Simulation summary

monoclinic (P21/c) Hf0.75Zr0.25O2 with Al on 6.25% of the cation sites and compensating vacancies on 1.56% of the O sites, stress-free, one quasi-random Hf23Zr7Al2O63 cell by r2SCAN (remark: not checked against measurements) -> energy relative to the polar Pca21 phase -55.4 meV per formula unit
Al/F co-doped o-Hf0.5Zr0.5O2 (nonpolar Pbcn, Al on 6.25% of cation sites, F on 3.12% of anion sites), stress-free, Hf15Zr15Al2O62F2 SQS supercell, one configuration by PBEsol (remark: not checked against measurements) -> energy relative to the polar Pca21 phase 57.1 meV per formula unit